One Xe atom in Si₄₂C₁₀O₆₄ model of amorphous silicon oxycarbide containing 9 at.% carbon and no hydrogen (at one cell's lowest site, centred 3.55 Å from the nearest atom of the undisturbed glass, closest contact Xe to O 3.56 Å, at rest) was studied in r2SCAN+rVV10 (remark: the glass is a bond-switching model), where its atoms-in-molecules (AIM) charge on xenon equals 0.03 e, its maximum atomic displacement of the glass equals 0.01 angstrom and its energy cost of deforming the glass equals 0.00 eV. Within r2SCAN+rVV10, one Xe atom in carbon-doped oxide (SiCOH) with one CH3 for every three Si (amorphous Si₃₀C₁₀O₅₅H₃₀ model) (at one cell's lowest site, centred 2.72 Å from the nearest atom of the undisturbed glass, closest contact Xe to H 3.14 Å, at rest) (remark: the glass is a bond-switching model) is found to have an atoms-in-molecules (AIM) charge on xenon of 0.03 e, a maximum atomic displacement of the glass of 0.61 angstrom and an energy cost of deforming the glass of 0.04 eV. Within r2SCAN+rVV10, one Xe atom in amorphous silicon oxyfluoride (SiOF) whose F atomic fraction is 7% (represented by Si₃₆F₈O₆₈) (at one cell's bottleneck, in a ring of 11 Si and 11 O atoms, centred 2.09 Å from the nearest atom of the undisturbed glass, closest contact Xe to O 2.99 Å, at the transition state) (remark: the glass is a bond-switching model) is found to have an atoms-in-molecules (AIM) charge on xenon of 0.06 e, a maximum atomic displacement of the glass of 1.10 angstrom and an energy cost of deforming the glass of 0.99 eV. Within r2SCAN+rVV10, one Xe atom in amorphous Si4O5N2 (at one cell's lowest site, centred 3.16 Å from the nearest atom of the undisturbed glass, closest contact Xe to O 3.22 Å, at rest) (remark: a learned potential made the glass) is found to have an atoms-in-molecules (AIM) charge on xenon of 0.04 e, a maximum atomic displacement of the glass of 0.09 angstrom and an energy cost of deforming the glass of 0.04 eV. A Xe atom (bonded to Ru of the surface) of reacted XeF2 (split into Xe (on Ru), F (on Al) and F (on Al and Ru)) on bare RuAl (110) substrate (coverage 1.00 per nm²) was studied in r2SCAN on r2SCAN+rVV10 geometries (remark: other products may be lower), where its ground-state Bader charge of Xe equals 0.07 e, its Xe Bader charge (core-hole state, incl. hole charge) equals 0.77 e and its adsorbate's uptake of Bader electrons in response to core ionisation (overstates the charge transfer) equals 0.35. Within r2SCAN+rVV10, one Xe atom in organosilicate glass (SiCOH) with CH2 as a quarter of its bridges (modelled as Si32C16O48H32) (at one cell's lowest site, centred 2.72 Å from the nearest atom of the undisturbed glass, closest contact Xe to H 2.89 Å, at rest) (remark: the glass is a bond-switching model) is found to have an atoms-in-molecules (AIM) charge on xenon of 0.04 e, a maximum atomic displacement of the glass of 0.29 angstrom and an energy cost of deforming the glass of 0.03 eV. One Xe atom in hydrogenated amorphous silicon carbonitride (SiCN:H) with 39% H (modelled as Si36N22C28H54) (at one cell's lowest site, centred 2.69 Å from the nearest atom of the undisturbed glass, closest contact Xe to H 2.78 Å, at rest) was studied in r2SCAN+rVV10 (remark: the glass is a bond-switching model), where its atoms-in-molecules (AIM) charge on xenon equals 0.03 e, its maximum atomic displacement of the glass equals 0.13 angstrom and its energy cost of deforming the glass equals 0.03 eV. One Xe atom in phosphosilicate glass with one P to eight Si (modelled as Si32P4O74) (at one cell's bottleneck, in a ring of 11 Si, 1 P and 12 O atoms, centred 2.09 Å from the nearest atom of the undisturbed glass, closest contact Xe to O 2.76 Å, at the transition state) was studied in r2SCAN+rVV10 (remark: the glass is a bond-switching model), where its atoms-in-molecules (AIM) charge on xenon equals 0.06 e, its maximum atomic displacement of the glass equals 0.90 angstrom and its energy cost of deforming the glass equals 1.23 eV.